PBEsol gives GaAl₂N₃ (Cmc2₁) (+4.5% [010]/[100] shear strain) an effective mass of electrons of 0.28 m₀.

PBE predicts that PbBr2 (P42/mnm) (+0.5% biaxial strain in the (001) plane) has an effective mass of electrons of 0.31 m₀.

PBE predicts that LiTlCl₃ (Fm3̄m) has an effective mass of electrons of 0.27 m₀.

GLLB-SC predicts that Sb2Se3 (Pnma) (remark: doubtful) has an effective mass of electrons of 0.52 m₀. In the lab, it shows an electron mass of 2.2 m_e.

LAK gives tungstenite (tungsten disulfide) (P6₃/mmc) an effective mass of electrons of 0.54 m₀.

revPBE predicts that CaSnF₆ (R3̄) has an effective mass of electrons of 0.93 m₀.

PBE gives Ba2CaHf3O9 (Amm2) (+1.2% uniaxial strain along [100]) an effective mass of electrons of 0.55 m₀.

GFN1-xTB (tight binding) gives SnSi₅C₆ (P3m1) (+1.5% uniaxial strain parallel to [112̄0]) (remark: doubtful) an effective mass of electrons of 0.80 m₀.

LDA predicts that LiCaBi (F4̄3m) has an effective mass of electrons of 0.49 m₀.

PBE+D3(BJ) gives SiO2 (Pna21) (+3.6% uniaxial strain along [001], other dimensions held) an effective mass of electrons of 0.54 m₀. Experiment gives SiO2 (amorphous) an electron mass of 0.5 m_e (film, tunnelling effective mass, thermally grown thin oxide, Fowler-Nordheim tunnelling).

PBEsol gives PbLaAlO4 (I4mm) an effective mass of electrons of 0.56 m₀.

PBEsol predicts that cubic CsGeBr3 (Pm-3m) has an effective mass of electrons of 0.08 m₀.

PBE gives CaPbZr2O6 (Amm2) (remark: doubtful) an effective mass of electrons of 0.85 m₀.

PBEsol predicts that ordered Ba₀.₅Sr₀.₅TiO₃ (P4mm) (+1.5% isotropic strain within the (001) plane) has an effective mass of electrons of 0.58 m₀.

PBE gives alpha-germanium nitride an effective mass of electrons of 0.24 m₀.

PBE+D3(BJ) predicts that ordered Cd₀.₅Zn₀.₅S₀.₅Se₀.₅ (Pmm2) has an effective mass of electrons of 0.11 m₀.